DFT results

compound & symmetry & system & method & E$_{strain}$ [meV/atom] & uniaxial tensile stress (negative in compression) [GPa] \\
\hline
NaMg4Sc & F-43m & -2.4% uniaxial strain along [111] & SevenNet-0 (machine-learned potential) & 1.782 & -0.938 \\